Compound & Space group & Theory & Result & experiment \\
\hline
Zr6CN3 & R3 & vdW-DF-cx & density 6.92 g/cc; energy relative to competing phases 77 meV per atom; DOS at EF 0.64 per eV per atom & - \\
Rh4Sn3As & R3 & r2SCAN & density 10.34 g/cc; energy relative to competing phases 142 meV per atom; atomization energy per atom 4.69 eV atom⁻¹; DOS at EF 0.42 per eV per atom & - \\
CaScPd2 & P4/mmm & r2SCAN & density 6.27 g/cc; energy relative to competing phases -5 meV per atom; atomization energy per atom 4.39 eV atom⁻¹; DOS at EF 0.53 per eV per atom & - \\
1T-platinum disulfide & P-3m1 & rev-vdW-DF2 & density 7.86 g/cc; energy relative to competing phases -103 meV per atom & density = 7.66 g/cm³ (hexagonal, powder) \\